DFT results

[r2SCAN+D3(BJ)] ordered InTe0.5Se0.5 (space group Cm, no. 8), +1.12% shear strain between [001] and [010]: average distance from each atom to its closest neighbor = 2.699 angstrom, shortest In nearest-neighbour distance = 2.651 angstrom, maximum first-shell In–neighbour separation r_max = 2.840 angstrom
[LDA] ordered AlTa0.5Nb0.5Se4 (space group C2/m, no. 12), on the lattice of V2TaNbSe8: average distance from each atom to its closest neighbor = 2.460 angstrom, ⟨dNN⟩ (Al site, 6-fold coordination) = 2.459 angstrom
[PBEsol] ordered Zr0.5Ti1.5Te2P, isolated sheet, +3% biaxial strain in its plane: average distance from each atom to its closest neighbor = 2.623 angstrom, geometric thickness (center to center of the outermost atoms) = 6.263 angstrom, shortest Ti nearest-neighbour distance = 2.472 angstrom, maximum first-shell Ti–neighbour separation r_max = 2.818 angstrom
[PBE] GeGa2Te4, isolated sheet: average distance from each atom to its closest neighbor = 2.800 angstrom, geometric thickness (center to center of the outermost atoms) = 10.30 angstrom, lattice constant a = 4.074 angstrom, ⟨dNN⟩ (Ga site, 6-fold coordination) = 2.887 angstrom
[PBEsol] ilmenite-type CaSnO3, +1% uniaxial strain along [0001], other dimensions held: average distance from each atom to its closest neighbor = 2.112 angstrom, shortest O nearest-neighbour distance = 2.068 angstrom, maximum first-shell O–neighbour separation r_max = 2.461 angstrom
[PBE] ordered PbHf0.5Ti0.5O3 (space group Pmm2, no. 25), -3% biaxial strain in the (001) plane, other dimensions held: average distance from each atom to its closest neighbor = 2.034 angstrom, shortest O nearest-neighbour distance = 1.781 angstrom, maximum first-shell O–neighbour separation r_max = 2.049 angstrom
[PBEsol] Ta3V7Si6 (space group P-62m, no. 189), on the lattice of Ta3V7Ge6: average distance from each atom to its closest neighbor = 2.523 angstrom, ⟨dNN⟩ (Si site, 11-fold coordination) = 2.656 angstrom
[PBEsol] ordered CaZr0.5Ti0.5O3 (space group P4/mmm, no. 123), on the lattice of Sr2ZrTiO6: average distance from each atom to its closest neighbor = 2.121 angstrom, ⟨dNN⟩ (Ca site, 12-fold coordination) = 2.844 angstrom
[PBEsol] ZrSi (space group Pnma), on the lattice of IrSi: average distance from each atom to its closest neighbor = 2.400 angstrom, ⟨dNN⟩ (Zr site, 6-fold coordination) = 2.555 angstrom
[PBE+D3(BJ)] ordered InSbSe0.5Te2.5 (space group Cm, no. 8), on the lattice of Bi2Sb2SeTe5: average distance from each atom to its closest neighbor = 2.829 angstrom, ⟨dNN⟩ (In site, 5-fold coordination) = 2.935 angstrom
[r2SCAN+rVV10] WV3SeTe7 (space group Pm, no. 6), +1% biaxial strain in the (001) plane, other dimensions held: average distance from each atom to its closest neighbor = 2.660 angstrom, shortest Te nearest-neighbour distance = 2.630 angstrom, maximum first-shell Te–neighbour separation r_max = 2.848 angstrom
[LDA] Pb4SnS3Te2 (space group I4mm, no. 107), +2% uniaxial strain along [110], other dimensions held: average distance from each atom to its closest neighbor = 2.889 angstrom, shortest Pb nearest-neighbour distance = 2.834 angstrom, maximum first-shell Pb–neighbour separation r_max = 3.373 angstrom
[PBEsol] CoBrCl, isolated sheet, +1% biaxial strain in its plane: average distance from each atom to its closest neighbor = 2.441 angstrom, geometric thickness (center to center of the outermost atoms) = 2.956 angstrom, shortest Cl nearest-neighbour distance = 2.390 angstrom, maximum first-shell Cl–neighbour separation r_max = 2.410 angstrom
[PBE] CdZn5S3Se3 (space group P3m1), +0.75% shear strain between [1-100] and [11-20]: average distance from each atom to its closest neighbor = 2.417 angstrom, shortest Zn nearest-neighbour distance = 2.346 angstrom, maximum first-shell Zn–neighbour separation r_max = 2.480 angstrom
[PBE] TiVO4 (space group Cmmm, no. 65), -3% uniaxial strain along [010], other dimensions held: average distance from each atom to its closest neighbor = 1.928 angstrom, shortest Ti nearest-neighbour distance = 1.950 angstrom, maximum first-shell Ti–neighbour separation r_max = 1.956 angstrom
[PBE] CoNiGeSi (space group Pm, no. 6), -2.4% uniaxial strain along [100], other dimensions held: average distance from each atom to its closest neighbor = 2.292 angstrom, shortest Si nearest-neighbour distance = 2.258 angstrom, maximum first-shell Si–neighbour separation r_max = 2.699 angstrom